Calculated properties

Calculations on intermetallic CaAu2AgAl2 (No. 164) with r²SCAN yield an E_form of -0.5 eV/atom. Calculations on a (110)-oriented surface of perite (PbBiO2Cl) (5.1 Å thick film) with HSE yield a γ_surf of 0.3 J/m². Calculations on a (001)-oriented surface of L-Mg2NF (10.0 Å thick film) with r²SCAN yield an average nearest-neighbor distance of 2.100 Å, a vertical distance between the film's topmost and bottommost nuclei of 8.051 Å and a shortest nearest-neighbor distance of 2.083 Å. With PET-OMat-S (machine-learned potential), we obtain for a (110)-oriented surface of half-Heusler TmNiSb (4.4 Å thick film) a γ_surf of 1.2 J/m².